- gas-phase dissociative ionization e⁻ + n-C3F7OCH3 → C2F5 + CH3OCF2⁺ + 2 e⁻, parent molecule: heptafluoropropyl methyl ether: PBE0-D3(BJ)//ωB97X-D3(BJ) thermochemical onset at 0 K 10.90 eV
- gas-phase dissociative ionization e⁻ + Rh(EtCp)(CO) → Rh(CO)⁺ + EtCp + 2 e⁻: B2GP-PLYP-D3(BJ)//ωB97X-D3(BJ) (remark: not checked against measurements; a ground state's spin is unsure) thermochemical onset at 0 K 11.24 eV
- the gas-phase dissociative ionization e⁻ + BCl2(NSi2H6) → BCl2⁺ + NSi2H6 + 2 e⁻: CCSD(T)//ωB97X-D3(BJ) (remark: not checked against measurements) thermochemical onset at 0 K 13.22 eV
- gas-phase dissociative ionization e⁻ + nPrSH → CH3CH2CH2S + H⁺ + 2 e⁻, parent molecule: 1-propanethiol: CCSD(T)//ωB97X-D3(BJ) (remark: not checked against measurements) thermochemical onset at 0 K 17.27 eV
- the gas-phase dissociative ionization e⁻ + InMe(NMe2) → In(NMe2)⁺ + CH3 + 2 e⁻: r²SCAN-D4//ωB97X-D3(BJ) (remark: not checked against measurements) thermochemical onset at 0 K 7.52 eV
- gas-phase dissociative electron attachment e⁻ + SiMe3(NMe2) → SiMe3⁻ + NMe2: CCSD(T)//ωB97X-D3(BJ) (remark: not checked against measurements) thermochemical onset at 0 K 3.21 eV
- reaction WH<sub>2</sub>Cl<sub>2</sub>(g) + e⁻ → WH<sub>2</sub>Cl⁺(g) + Cl⁻(g) + e⁻: r²SCAN-D4//ωB97X-D3(BJ) (remark: not checked against measurements) thermochemical onset at 0 K 9.41 eV
- gas-phase dissociative electron attachment e⁻ + RhMeCl → RhMe + Cl⁻: B2GP-PLYP-D3(BJ)//ωB97X-D3(BJ) (remark: not checked against measurements; a ground state's spin is unsure) thermochemical onset at 0 K -0.22 eV
- dissociative attachment process e + RuCl(CO)<sub>4</sub> → Cl + Ru(CO)<sub>4</sub>⁻ in the gas phase: B2GP-PLYP-D3(BJ)//ωB97X-D3(BJ) (remark: not checked against measurements) thermochemical onset at 0 K 0.64 eV
- the gas-phase dissociative electron attachment e⁻ + Rh(EtCp)2 → Rh(EtCp)⁻ + EtCp: ωB97M-V//ωB97X-D3(BJ) (remark: not checked against measurements) thermochemical onset at 0 K 3.26 eV
- dissociative electron ionisation of isolated PtBr<sub>2</sub>(CO) (products: PtBr<sub>2</sub>, CO⁺, 2 e⁻): CCSD(T)//ωB97X-D3(BJ) (remark: not checked against measurements) thermochemical onset at 0 K 15.61 eV
- O⁻ production by DEA to gas-phase SiO(OH)<sub>2</sub> with Si(OH)<sub>2</sub> as the neutral fragment: ωB97M-V//ωB97X-D3(BJ) (remark: not checked against measurements) thermochemical onset at 0 K 4.15 eV
- the gas-phase dissociative ionization e⁻ + MoOClI → MoClI⁺ + O + 2 e⁻: ωB97M-V//ωB97X-D3(BJ) (remark: not checked against measurements) thermochemical onset at 0 K 14.97 eV
- the gas-phase dissociative electron attachment e⁻ + Te(SMe)2 → Te(SMe) + SMe⁻: PBE0-D3(BJ)//ωB97X-D3(BJ) (remark: not checked against measurements) thermochemical onset at 0 K 0.43 eV
- reaction TiCl<sub>4</sub>(PH<sub>3</sub>)(g) + e⁻ → TiCl<sub>3</sub>(PH<sub>3</sub>)⁺(g) + Cl⁻(g) + e⁻: r²SCAN-D4//ωB97X-D3(BJ) (remark: not checked against measurements) thermochemical onset at 0 K 7.24 eV
- the gas-phase dissociative electron attachment e⁻ + HfCl3(NMe2) → HfCl3 + NMe2⁻: PBE0-D3(BJ)//ωB97X-D3(BJ) (remark: not checked against measurements) thermochemical onset at 0 K 3.70 eV
- reaction SnF<sub>2</sub>Cl(g) + e⁻ → SnF<sub>2</sub>⁺(g) + Cl⁻(g) + e⁻: B2GP-PLYP-D3(BJ)//ωB97X-D3(BJ) (remark: not checked against measurements) thermochemical onset at 0 K 9.08 eV
- the gas-phase ion-pair formation e⁻ + ZrOBr → ZrBr⁺ + O⁻ + e⁻: CCSD(T)//ωB97X-D3(BJ) (remark: not checked against measurements; some of this molecule's thresholds have a large triples correction) thermochemical onset at 0 K 13.14 eV
- gas-phase dissociative electron attachment e⁻ + Ta(SiMe3)F4 → TaF4 + SiMe3⁻: PBE0-D3(BJ)//ωB97X-D3(BJ) (remark: not checked against measurements) thermochemical onset at 0 K 1.75 eV
- gas-phase dissociative ionization e⁻ + HtBu-amd → (CH3)3CNHC(CH2)NC(CH3)3⁺ (rearranged) + H + 2 e⁻, parent molecule: N,N'-di-tert-butylacetamidine: PBE0-D3(BJ)//ωB97X-D3(BJ) thermochemical onset at 0 K 9.64 eV
- gas-phase electron-impact dissociative ionization CF<sub>3</sub>CH<sub>2</sub>CHF<sub>2</sub> + e⁻ → CF<sub>3</sub>CH<sub>2</sub>⁺ (rearranged) + CHF<sub>2</sub> + 2e⁻, parent molecule: 1,1,1,3,3-pentafluoropropane: B2GP-PLYP-D3(BJ)//ωB97X-D3(BJ) (remark: this method's mean absolute error is over its lab check's limit) thermochemical onset at 0 K 12.92 eV
- the gas-phase ion-pair formation e⁻ + BBrI → BBr⁺ + I⁻ + e⁻: r²SCAN-D4//ωB97X-D3(BJ) (remark: not checked against measurements) thermochemical onset at 0 K 8.71 eV
- gas-phase dissociative electron attachment e⁻ + InCpMe → InCp⁻ (rearranged) + CH3: ωB97M-V//ωB97X-D3(BJ) (remark: not checked against measurements) thermochemical onset at 0 K 0.46 eV
- gas-phase dissociative ionization e⁻ + SnCl(OMe) → Sn(OMe)⁺ + Cl + 2 e⁻: CCSD(T)//ωB97X-D3(BJ) (remark: not checked against measurements) thermochemical onset at 0 K 10.58 eV
- gas-phase DI channel e⁻ + RuF5 → 2e⁻ + RuF4⁺ + F: ωB97M-V//ωB97X-D3(BJ) (remark: not checked against measurements; a ground state's spin is unsure) thermochemical onset at 0 K 14.06 eV
- gas-phase dissociative ionization e⁻ + GaH3(NHMe2) → GaH3 + HNMe2⁺ + 2 e⁻: B2GP-PLYP-D3(BJ)//ωB97X-D3(BJ) (remark: not checked against measurements) thermochemical onset at 0 K 9.27 eV
- reaction MoO<sub>2</sub>FCl(g) + e⁻ → MoO<sub>2</sub>F⁺(g) + Cl⁻(g) + e⁻: ωB97M-V//ωB97X-D3(BJ) (remark: not checked against measurements) thermochemical onset at 0 K 10.21 eV
- gas-phase dissociative ionization e⁻ + Cu(NEt2) → Cu⁺ + NEt2 + 2 e⁻: ωB97M-V//ωB97X-D3(BJ) (remark: not checked against measurements) thermochemical onset at 0 K 9.67 eV
- gas-phase dissociative ionization e⁻ + Mo(iPr)Cl5 → Mo(iPr)Cl4⁺ (rearranged) + Cl + 2 e⁻: B2GP-PLYP-D3(BJ)//ωB97X-D3(BJ) (remark: not checked against measurements) thermochemical onset at 0 K 9.37 eV
- the gas-phase dissociative electron attachment e⁻ + MoSF3 → MoSF2 + F⁻: B2GP-PLYP-D3(BJ)//ωB97X-D3(BJ) (remark: not checked against measurements; spin-contaminated) thermochemical onset at 0 K 1.43 eV
- dissociative attachment process e + TiHF<sub>3</sub> → F + TiHF<sub>2</sub>⁻ in the gas phase: PBE0-D3(BJ)//ωB97X-D3(BJ) (remark: not checked against measurements) thermochemical onset at 0 K 4.67 eV
- the gas-phase dissociative electron attachment e⁻ + MoO2Br → MoOBr + O⁻: PBE0-D3(BJ)//ωB97X-D3(BJ) (remark: not checked against measurements) thermochemical onset at 0 K 4.65 eV